Simulation summary

Co2PuSi2 (space group #69), neutral Si-site vacancy, 30-atom supercell / rVV10 / density of states within about 0.4 eV of the Fermi level: 1.574 states/eV per atom / spin polarisation near the Fermi level: -2.17 % / net spin moment of the cell: 0.385 μB / largest spin moment on one atom: 4.605 μB
HfZr9Ga6O2 (space group Amm2), close pair / HSE / density of states within about 0.4 eV of the Fermi level: 0.418 states/eV per atom
NiCo2Si2 (space group Pmma) / GGA-PBEsol / density of states within about 0.4 eV of the Fermi level: 0.619 states/eV per atom
Al5CoTi (space group #123), neutral Ti-site vacancy, 28-atom supercell / GGA-PBEsol / density of states within about 0.4 eV of the Fermi level: 0.393 states/eV per atom